DFT results

crystal & space group & method & net spin moment [Bohr magnetons per atom] \\
\hline
PdAg$_{4}$Zn$_{4}$In & P4mm, tetragonal & r²SCAN & 0.0 \\
KAuS & Cmcm, orthorhombic & r²SCAN & 0.0 \\
K$_{2}$GeTe$_{3}$ & P$\bar{1}$, triclinic & r2SCAN+rVV10 & 0.0 \\
LiGa$_{2}$ & Imma, orthorhombic & GGA-PBEsol & 0.0 \\
Ba$_{2}$P$_{7}$Br & P2$_{1}$/m, monoclinic & r2SCAN+rVV10 & 0.0 \\
TlAs & Cmcm, orthorhombic & r²SCAN & 0.0 \\
Cs$_{4}$HgTeF$_{4}$ & P3m1, trigonal & rev-vdW-DF2 & 0.0 \\
BaAg$_{4}$Te$_{3}$ & R$\bar{3}$m, rhombohedral & r2SCAN+rVV10 & 0.0 \\
ZrBeB$_{4}$ & Cmmm, orthorhombic & r²SCAN & 0.0 \\
PtB$_{2}$S$_{4}$ & I4/m, tetragonal & r²SCAN & 0.0 \\
KPb$_{2}$Br$_{5}$ & I4/mcm, tetragonal & r2SCAN+rVV10 & 0.0 \\
CaLa$_{2}$Te$_{4}$ & I$\bar{4}$2d, tetragonal & r2SCAN+rVV10 & 0.0 \\
hexagonal GeSb$_{4}$Te$_{7}$ & - & r2SCAN+D4 & 0.0 \\
SrYAgS$_{3}$ & C2/m, monoclinic & r²SCAN & 0.0 \\
RbAl(SO$_{3}$)(OH)$_{2}$ & Ama2, orthorhombic & r²SCAN & 0.0 \\
TlPbBi & P3m1 & r2SCAN+rVV10 & 0.0 \\
Cs$_{2}$PoI$_{6}$ & Fm$\bar{3}$m, cubic & r2SCAN+rVV10 & 0.0 \\
defect chalcopyrite HgGa$_{2}$S$_{4}$ & I$\bar{4}$, tetragonal & HSE & 0.0 \\
monoclinic N$_{2}$O$_{4}$ & P2$_{1}$/c, monoclinic & r2SCAN+D4 & 0.0 \\
Sr$_{2}$Sb$_{2}$O$_{2}$Se$_{3}$ & C2/m, monoclinic & r²SCAN & 0.0 \\
quartz-type GaPO$_{4}$ & - & GGA-PBEsol & 0.0 \\
ScSbO$_{3}$ & Pnma, orthorhombic & r²SCAN & 0.0 \\
Th$_{3}$Zr$_{3}$PdSb$_{2}$ & P$\bar{6}$2m, hexagonal & r²SCAN & 0.0 \\
CsNaPbF6 & F-43m & r²SCAN & 0.0 \\